Simulation summary

Q: What does r²SCAN+rVV10 with HSE06 band edges give for substitutional aluminum on the tungsten site in 2H-WS₂ (#194) (remark: further charges may be stable)?
A: The ZPL energy for electron capture by the 0 charge state is 1.20 eV, the d_FC (electron capture, initial charge state 0) is 0.06 eV, the photoluminescence peak energy for radiative recombination of a conduction-band electron with the defect in charge state 0 is 1.14 eV and the emission bandwidth at 300 K for electron capture by a center of charge 0 is 0.13 eV.